First-principles data

Formula & Space group & Case & Functional & Remark & Result \\
\hline
rhombohedral intermetallic Zr$_{4}$RhCu$_{3}$ & R-3m & platinum incorporated on the rhodium sublattice (Pt$_{\mathrm{Rh}}$), 1 of 4 replaced & SOGGA & doubtful: it includes the strain energy of another functional's geometry & substitution energy -0.41 eV \\
orthorhombic intermetallic Pt$_{5}$PdCo$_{2}$Ni$_{4}$ & Imm2 & - & PBEsol & - & total magnetic moment per atom 0.73 Bohr magnetons per atom \\
RbSO2H & C2/m & Se substituting for O (site 2 of 3), 1 in 16 & mBEEF & doubtful: it includes the strain energy of another functional's geometry & substitution energy 3.83 eV \\
cubic N$_{12}$P$_{6}$SeZn$_{4}$ & I-43m & carbon incorporated on the nitrogen sublattice (C$_{\mathrm{N}}$), 1 of 24 replaced & r²SCAN & - & lattice constant a 8.244 angstrom; average nearest-neighbor distance at the 2-coordinate dopant site 1.732 angstrom; ΔV$_{atom}$/V$_{atom}$ 0.664 % \\
orthorhombic intermetallic La$_{3}$Pt$_{4}$Zn$_{4}$ & Immm & - & BEEF-vdW & doubtful: it includes the strain energy of another functional's geometry & formation energy per atom -0.89 eV atom⁻¹ \\
trigonal copper gallium germanide (CuGa$_{3}$Ge) & P3$_{1}$21 & - & HSE06 & doubtful: it includes the strain energy of another functional's geometry & mixing enthalpy with respect to P3121 CuGe$_{4}$ and P3121 CuGa$_{4}$ -31.42 meV/atom \\
chalcopyrite zinc tin nitride & I-42d & phosphorus incorporated on the nitrogen sublattice (P$_{\mathrm{N}}$), 1 of 16 replaced & PBEsol+D3 & doubtful: it includes the strain energy of another functional's geometry & substitution energy 1.37 eV \\
orthorhombic potassium sodium carbide (KNaC$_{2}$) & Pnma & (010) surface plane, 10.9 Å thick layer & r²SCAN & - & calculated E$_{gap}$ 4.10 eV \\
orthorhombic scandium indium aluminum nitride (Sc$_{2}$InAl$_{2}$N$_{5}$) & Imm2 & neutral scandium on the aluminum site (Sc$_{\mathrm{Al}}$) (site 1 of 2), 50-site supercell & HSE06 & - & avg. 1NN radial relaxation around the defect (+ outward, − inward) 0.088 angstrom; maximum atomic displacement in the host lattice 0.109 angstrom \\
tetragonal hafnium titanium nitride (Hf$_{4}$TiN$_{5}$) & I4/m & (110) surface plane, 14.9 Å thick layer & HSE06 & - & calculated E$_{gap}$ 0.00 eV \\
TaNb2Ru5 & Pbam & (100) surface, 10.8 Å film & HSE06 & - & workfunction 4.04 eV \\
Ti3SnC & P4/mbm & (100) surface, 11.8 Å film & HSE06 & - & average DOS within approximately ±0.2 eV of the Fermi level 0.608 states/eV per atom \\
FrKAg2Te2 & P-3m1 & Bi substituting for Te, 1 in 8 & BEEF-vdW & doubtful: it includes the strain energy of another functional's geometry & substitution energy 1.84 eV \\
orthorhombic intermetallic TaRh$_{2}$ (001) & Pnma & 12.3 Å thick layer & r²SCAN & - & surface energy σ 2.42 J/m² \\
rhombohedral potassium lutetium oxide (KLuO$_{2}$) & R-3m & - & HSE06 & - & cell volume per atom 15.4 Å3/atom \\
Sr2YSbO6 & R-3 & (11-20) surface, 11.7 Å film & HSE06 & - & calculated minimum direct band gap 4.086 eV \\
rhombohedral intermetallic Fe$_{3}$Ga$_{2}$ (11-20) & R-3m & 4.0 Å thick layer & vdW-DF-cx & - & average DOS within approximately ±0.2 eV of the Fermi level 0.890 states/eV per atom; spin polarisation of the electronic states near the Fermi level -44.05 %; largest on-site spin moment 2.554 Bohr magnetons \\
tetragonal zirconium tantalum silicide (ZrTaSi) & P4/nmm & (100) surface plane, 9.5 Å thick layer & HISS & - & average DOS within approximately ±0.2 eV of the Fermi level 0.635 states/eV per atom \\
trigonal AsGe$_{2}$Pd$_{6}$ & P31m & lead incorporated on the germanium sublattice (Pb$_{\mathrm{Ge}}$), 1 of 12 replaced & r²SCAN+rVV10 & doubtful: it includes the strain energy of another functional's geometry & substitution energy 0.85 eV \\
trigonal AsHgSb & P3m1 & gallium incorporated on the antimony sublattice (Ga$_{\mathrm{Sb}}$), 1 of 9 replaced & optB86b-vdW & doubtful: it includes the strain energy of another functional's geometry & substitution energy -0.14 eV \\
monoclinic HfSi$_{2}$ (hafnium disilicide) & C2/c & - & r²SCAN+rVV10+SOC & - & average DOS within approximately ±0.4 eV of the Fermi level 0.239 states/eV per atom \\
cubic Ba$_{2}$GeO$_{6}$Zr & Fm-3m & neutral copper at an interstitial site (Cu$_{\mathrm{i}}$), 40-site supercell & r²SCAN & doubtful & net magnetic moment of the simulation cell (spin only) 0.362 Bohr magnetons; largest on-site spin moment 0.050 Bohr magnetons \\
Li4Ba2SrCaBi4 & C2/m & - & HSE06 & - & Debye temperature from elastic constants 212.4 K \\
tetragonal intermetallic Sc$_{2}$PdAg (110) & P4/mmm & 14.1 Å thick layer & LDA & - & workfunction 3.77 eV \\